Crystal & System & Functional & Remark & Result \\
\hline
bare Cu(111) & reaction RuCp2 → C10H9Ru* + H* (by C-H scission; RuCp2 = bis(cyclopentadienyl)ruthenium) at a full inhibitor layer of ethanol (bound by EtOH → C2H5O* + ½ H2; 4.7 per nm²), 1.48 nm² cell & r²SCAN+rVV10 & not checked against measurements; the inhibitors move aside, over an unknown barrier & energy of the adsorbed products relative to the separated reactants 0.42 eV \\
MoF6···(CH3)2NNH2 reactant complex on the gas-phase protonolysis pathway to Mo(CH3N(CH3)NH)F5 + HF & multiplicity = 1 & ωB97X-D3(BJ) & - & entropy minus the summed entropies of the isolated reactants, all at 1 bar and 298 K -194.8 J/(mol K); Hirshfeld fragment charge (first reactant) -0.25 e \\